Q: What does r2SCAN+rVV10 give for SrY2O2 (001) (I4/mmm)?
A: The surface energy is 0.69 J/m2.

Q: What does DFT (r2SCAN) give for Pd6Cd2H (111) (Fm-3m)?
A: The surface energy is 1.18 J/m2.